compound; symmetry; functional; remark; result
SrCuScF6; P-1; r2SCAN; the magnetic order is undecided; "maximum local magnetic moment 0.75 μ_B; magnetisation μ_0M 0.03 T; abs(P(E_F)) 2 %; energy of the lowest non-ferromagnetic order relative to the ferromagnetic state 0.0 meV per magnetic atom"
Hf2Co3Al; P-3m1; r2SCAN; -; bulk modulus 169 GPa